Q: What does rev-vdW-DF2//r2SCAN+rVV10 give for the etch step (*O)3Si(NH2) + HCl(g) → (*O)3SiCl + NH3(g) (HCl replacing NH2) on α-cristobalite SiO₂(101) with 4.9 NH₂ per nm² (in-plane cell area of 1.63 nm²) (remark: not checked against measurements; a proton is already shared or passed in the adsorbed state; the surface is metastable, as it has a lower form)?
A: The initial-state adsorption energy Ead (negative for binding) is -0.70 eV.

Task: estimate the r2SCAN with semicore states result for an O atom (bonded to 1 In, 1 Ga and 2 Zn at 1.88 to 2.42 Å) in amorphous oxide with a metal composition of In:Ga:Zn = 1:4:1 (quenched sample no. 3, free of defects) (remark: such values missed their lab check; a learned potential made the glass).
Answer: ¹⁷O quadrupolar coupling constant C_Q 4.61 MHz

Task: estimate the r2SCAN + a Boltzmann size-effect model result for Lu2Ni2Al (Immm) ((001) top surface, current in that plane and perpendicular to [100], single crystal with fully diffuse surfaces) (remark: not checked against measurements; its bulk resistivity comes from a calculation that missed its lab check).
Answer: resistivity at 295 K for a film thickness of 5 nm 71.5 uOhm cm, resistivity at 295 K for a film thickness of 10 nm 57.8 uOhm cm and resistivity at 295 K for a film thickness of 20 nm 50.6 uOhm cm

Task: estimate the LAK on r2SCAN geometries result for an O atom (bonded to 4 In at 2.10 to 2.24 Å) in In₂O₃ (amorphous) (quenched sample no. 7, free of defects) (remark: such values missed their lab check; a learned potential made the glass).
Answer: ¹⁷O quadrupolar coupling constant C_Q 2.27 MHz

Q: What does DFT-r2SCAN give for an Al atom (bonded to 5 O at 1.93 to 2.13 Å and 1 C at 1.94 Å; bonded to the added C; 4.0 Å into the amorphous Al2O3 from the electrode's outer plane) at C on O's site (2.1 Å into the amorphous Al2O3 from the electrode's outer plane) in a stack of metal-insulator-metal stack (amorphous Al₂O₃, TaN(001) electrodes, O excess of 4.8 atoms/nm²) (remark: one small model of the interface; the stack has a lower, rebuilt form)?
A: The ground-state atoms-in-molecules (AIM) charge on Al is 2.56 e and the number of screening electrons drawn onto the core-hole atom in states within roughly 1 eV of the Fermi energy is 0.00.

Task: estimate the r2SCAN+rVV10 result for Si/Ti-codoped ZrO₂ in the antipolar Pbca phase, 3.12 cation% Si and 3.12 cation% Ti (zero stress, one Zr₃₀SiTiO₆₄ special quasirandom structure (SQS)).
Answer: Bader charge of Si (average) 3.27 e, Bader charge of Zr (average) 2.69 e, Bader charge of Ti (average) 2.35 e and Bader charge of O (average) -1.35 e

Task: estimate the r2SCAN+rVV10//rev-vdW-DF2 result for C₂H₄_ad → 2 CH₂_ad on Ir(100) (remark: the same calculation in rev-vdW-DF2 missed its lab check).
Answer: activation energy from the adsorbed reactant 1.11 eV and apparent activation energy relative to the gas-phase reactant -0.81 eV

Q: What does PBEsol ΔSCF on r2SCAN+rVV10 geometries give for a Si atom (in ClSi; bonded to Cl, and to 2 N of the surface) of reacted SiCl2 (split into ClSi (on N and Ta) and Cl (on Ta)) on bare cubic TaN(100), distorted (coverage 0.65 per nm²) (remark: its lab check passed, but had no case like this; the thin slab distorts; the surface is metastable, as it has a lower form; includes a rearrangement of the slab; the slab is probably too thin, so it may be 0.4 eV off; other products may be lower)?
A: The Si 2p3/2 BE (vs. EF, one-point calibration to experiment) is 100.54 eV.

Task: estimate the HSE06 on r2SCAN+rVV10 geometries result for wurtzite ZnO doped with 8.33% Be on the cation sites ((0001) thin film, in-plane biaxial strain +3%, one Zn₄₄Be₄O₄₈ quasirandom supercell, homogeneous ferroelectric switching along the path through the planar h-BN-like configuration).
Answer: calculated band gap Eg (at the transition state) 3.0 eV

Q: What does LDA on r2SCAN+rVV10 geometries give for a freestanding rutile-type TiO₂ (P42/mnm) nanosheet with (110) faces and a thickness of 4 cation layers (2×1 supercell, on each face 1 × (3 O → 2 N) per 38 Å²) (remark: not checked against measurements; these methods wrongly put other TiO2 phases below rutile)?
A: The formation energy relative to bulk rutile (P42/mnm) phase and gas-phase NH₃ and H₂O at 0 K is 819.8 meV per cation.

Task: estimate the DFT-HSE06 result for a single indium vacancy near the interface of fully strained In₀.₅Ga₀.₅As on (001)-oriented InP (InP side of interface 1, depth 3.7 Å, 4 P first neighbours) (remark: one site in one model; the defect moves or rebonds away from this site).
Answer: net spin magnetic moment in charge state +1 0.00 μB and R_min(P-P) across the vacancy (charge +1) 2.25 Å

Task: estimate the r2SCAN+rVV10//rev-vdW-DF2 result for CH₃CHCHC* dissociation to CH₂CHCHC* + H* at the (111) surface of platinum (remark: the same calculation in rev-vdW-DF2 missed its lab check; the barrier may be too low, as DFT didn't follow the whole path).
Answer: activation energy from the adsorbed reactant 0.83 eV

Q: What does RPBE on rescaled r2SCAN geometries give for interstitial S in TaC (Fm-3m) (S takes a site of C and pushes that atom out, under 1 bar of S2, if no compound forms) (remark: not checked against measurements; the small cell strains the interstitial, raising its energy)?
A: The common logarithm of the equilibrium S-to-host atom ratio in solid solution at 100 °C is -93.5, the common logarithm of the equilibrium S-to-host atom ratio in solid solution at 400 °C is -53.8 and the common logarithm of the equilibrium S-to-host atom ratio in solid solution at 800 °C is -35.3.

Q: What does r2SCAN+rVV10 give for Ru_4 on NH-terminated TiN(111), NH filling every site of the next N layer (most stable structure located, not reacted with the substrate) (remark: this method missed its lab check; a much lower form counts as reacted only by a slightly stretched bond; the intact adatom is only metastable; rests on an intact structure that is metastable against reacting with the surface; an idealized termination)?
A: The energy cost of splitting off one atom as an isolated adatom is 1.72 eV.

Task: estimate the r2SCAN+rVV10 result for a surface Au atom (bonded to 9 Au, and to Si of the adsorbate; 0.1 Å above the adsorbate-free surface's top heavy atom) beside the adsorbed product of the step SiH2Cl2 → SiH2Cl* + Cl* on adsorbate-free Au(111) (surface coverage 0.86 nm⁻²) (remark: the real surface's full reconstruction is left out; the product may have lower forms).
Answer: smallest bonded Au–Au distance 2.89 Å, longest Au-Au bond distance 3.00 Å and substrate–adsorbate bond distance d(Au–Si) 2.36 Å

Q: What does PBE0-D3(BJ) on r2SCAN+rVV10 geometries give for the reaction Si-O + HF → Si-F + H-O of one molecule with one Si-O bond in amorphous phase of Na₂Si₂O₅ (one typical bond, r = 1.64 Å, θ(Si–O–Si) = 130°, nearest neighbors of attacked Si: 4 O, of leaving O: 2 Si) (remark: barely checked against measurements; a learned potential made the glass; other bonds change too; probably about 0.2 eV too low, to judge by coupled cluster on molecules; the search is unsure in glasses with a metal; the highest of 2 saddles; includes the molecule's move from another atom, where it may react more easily)?
A: The reaction barrier measured from the molecule's most stable state beside the bond is 1.87 eV.

Q: What does optB86b-vdW give for PtSe₂ under ZrSSe (S-Zr-Se from the bottom), AbC AcB-stacked bilayer (stacking notation starts at the bottom, capitals mark anions, common in-plane lattice imposed on the layers) (remark: not checked against measurements; sensitive to the choice of valence shells)?
A: The d_int (distance between the layers' facing atomic planes) is 3.030 Å.

Q: What does r2SCAN on HSE06 geometries give for a substitutional Os impurity at the Ga site in hexagonal GaN (charge +3, spin 1, about C3v symmetry, nucleus: Ga with 4 N at 1.92 to 2.08 Å, 3.29 Å from the atom with the most spin, mean of 3 alike)?
A: The ⁶⁹Ga nuclear quadrupole coupling eQV_zz/h is 41.3 MHz and the spin-up minus spin-down electron count in the atom's Voronoi cell is 0.013 electrons.

Q: What does DFT-r2SCAN give for a Zn atom (neighbours O at 1.84, 1.88 and 1.89 Å; nearest metal Zn at 2.94 Å; 2.34 Å from the defect) at an O vacancy (charge +2; the missing O was bonded to 1 In and 3 Zn; nearest metals Zn at 2.2 Å, In at 2.3 Å, Zn at 2.3 Å, Zn at 2.9 Å and Zn at 3.7 Å) in amorphous oxide with a metal composition of In:Ga:Zn = 5:1:6 (remark: not checked against measurements; a learned potential made the glass; includes a lasting rearrangement of the glass; without the cell's charged background, about 0.2 eV higher per unit of positive charge; with the core hole its sign may differ)?
A: The initial-state Zn 1s core-level binding energy shift relative to the Zn average in the defect-free film is 1.02 eV and the Zn 1s binding energy shift in the initial-state approximation, relative to the same atom without the defect is 1.06 eV.

Task: estimate the rev-vdW-DF2 result for gaseous Sc(hfac)3 (from the crystal with space group P-3, 6 formula units per primitive cell, hypothetical packing copied from the Mo analogue).
Answer: lowest harmonic vibrational frequency 6 cm⁻¹

Task: estimate the HSE06 ΔSCF on r2SCAN+rVV10 geometries result for a surface As atom (bonded to H and 3 Ga; 0.4 Å below the adsorbate-free surface's top heavy atom) beside the adsorbed product of the step H2O → OH* + H* (H2O dissociates at a bond to H) on bare GaAs(110) (coverage 0.74 per nm²) (remark: its lab check passed, but had no case like this; its calibration, in a metal, may not carry over; the product may have lower forms).
Answer: As 3d5/2 binding energy (referenced to the vacuum level of the adsorbate-free surface, calibrated to one measured line) 46.33 eV

Q: What does rev-vdW-DF2 give for the band of the skeletal bend at Ru bonded to C and 9 Ru (mixed with the skeletal bend at CH2 bonded to C and three Ru; antisymmetric Ru-C stretch of CH2 bonded to C and three Ru; one mode per cell) at the reacting site before the step Et* → CH2=CH2* + H* (earlier: Et is adsorbed alone) on bare Ru(0001) (1.0 nm² cell) (remark: such values missed their lab check in r2SCAN+rVV10)?
A: The harmonic wavenumber is 308 cm⁻¹.

Q: What does rev-vdW-DF2 give for the reaction Cu(P(CH3)3)Cp(g) + 1/2 chd(g) → Cu(s) + 1/2 C6H6(g) + CpH(g) + P(CH3)3(g) (chd: 1,3-cyclohexadiene) (remark: this method missed its lab check, putting depositions too far uphill)?
A: The reaction energy without zero-point or thermal corrections is -0.45 eV, the reaction Gibbs energy at 200 °C with all gaseous species at partial pressures of 1 bar is -1.12 eV, the reaction Gibbs energy at 300 °C with all gaseous species at partial pressures of 1 bar is -1.24 eV and the reaction Gibbs energy at 400 °C with all gaseous species at partial pressures of 1 bar is -1.36 eV.

Q: What does HSE06 on r2SCAN geometries give for an In atom (bonded to 5 O; 3.79 Å from the defect) at interstitial H (charge -1; as H on metal; nearest metals In at 1.9 Å, In at 1.9 Å, Zn at 2.3 Å, In at 2.7 Å and Ga at 3.3 Å) in amorphous oxide with a metal composition of In:Ga:Zn = 3:2:1 (remark: such values missed their lab check, which had only other elements; a learned potential made the glass; usually not the lowest form at this charge)?
A: The quadrupole coupling constant C_Q of ¹¹⁵In is -263 MHz.